First-principles data

The reaction B(C2H5)3(g) + NH2* → NH(B(C2H5)2)* + C2H6(g) (exchange with a surface group; the two bonds swap partners) at a surface In atom on H/InN(0001), with the reaction site excluded from the H coverage (θ(H) = 3/4, H adsorbed on a neighbouring In atom, in-plane cell area 1.30 nm²) was studied in HSE06-D3(BJ)//r2SCAN+rVV10 (remark: not checked against measurements; the surface rearranged as it relaxed), where its reactant adsorption energy (negative if bound) equals -1.28 eV, its ΔE_rxn from the separated reactants to the separated products equals -0.86 eV, its energy of the adsorbed products relative to the separated reactants, before desorption equals -1.43 eV and its desorption energy E_des (gaseous product) equals 0.57 eV.